Calculated properties

Formula	System	Functional	Remark	Transition level above valence band of In0.5Ga0.5As (0/-1) [eV]
an As dangling bond (backed by two Ga and one In) with O in place of the As near the interface of Al2O3 on In0.5Ga0.5As(110)	1.0 Å into the In0.5Ga0.5As from interface 2, the lower (110) face of In0.5Ga0.5As against Al2O3	HSE06	one site in one model; one charge is only metastable; the defect moves or rebonds away from this site; a nearby site is lower; a lower state of another sort isn't counted; includes a wider rearrangement of the stack; this method missed its lab check	1.11